Cd2Ga3CrO8 (R-3m) was studied in r2SCAN+U, where its electrons per atom (filled shells, Cd 4d) equals 9.9, its band centre from the valence band top (filled shells, Cd 4d) equals -6.64 eV, its electrons per atom (filled shells, Ga 4s) equals 0.5, its band centre from the valence band top (filled shells, Ga 4s) equals -5.82 eV, its electrons per atom (filled shells, Ga 4p) equals 0.7 and its band centre from the valence band top (filled shells, Ga 4p) equals -3.87 eV.
C2Pa2S (C2/c) was studied in hybrid DFT (HSE06), where its calculated band gap equals 0.00 eV.
Ag3Pd4Sb (I4/mmm) was studied in DFT (r2SCAN), where its field gradient Vzz (Pd) equals 4.37 ×10²¹ V/m², its field gradient's asymmetry (Pd) equals 0.52, its quadrupole coupling size (Pd) equals 69.7 MHz, its highest NQR line (Pd) equals 20.0 MHz, its field gradient Vzz (Sb) equals 4.87 ×10²¹ V/m² and its field gradient's asymmetry (Sb) equals 0.00.
Within r2SCAN+rVV10 shifted to the HSE06 gap, CuTe3ThTl (Cmcm) is found to have a refractive index at long wavelengths of 3.12, an electronic permittivity of 9.73, a refractive index at 589 nm of 3.75, a birefringence at long wavelengths of 0.183, a birefringence at 589 nm of 0.303 and an onset of direct absorption at 1 per μm of 1.89 eV.
Within r2SCAN+rVV10, Cl7Cs3Ir (P4/mbm) is found to have an energy of formation of -1.66 eV per atom.
AuHfInPd (F-43m) was studied in DFT (r2SCAN), where its colour CIELAB (L*) equals 73, its colour CIELAB (a*) equals 2, its colour CIELAB (b*) equals 6 and its colour CIELAB (C*) equals 6.
Within DFT (r2SCAN), Ni7P4Zr3 (C2/m) is found to have an electrons per atom (filled shells, Zr 4d) of 3.2, a band centre from the Fermi level (filled shells, Zr 4d) of -3.31 eV, an electrons per atom (filled shells, Ni 3d) of 8.8, a band centre from the Fermi level (filled shells, Ni 3d) of -2.43 eV, an electrons per atom (filled shells, P 3p) of 3.9 and a band centre from the Fermi level (filled shells, P 3p) of -5.32 eV.
HfBr2Cl6 (C2/c) was studied in r2SCAN+rVV10 shifted to the HSE06 gap, where its refractive index at long wavelengths equals 1.96, its electronic permittivity equals 3.83, its refractive index at 589 nm equals 2.03, its birefringence at long wavelengths equals 0.363, its birefringence at 589 nm equals 0.430 and its Abbe number equals 18.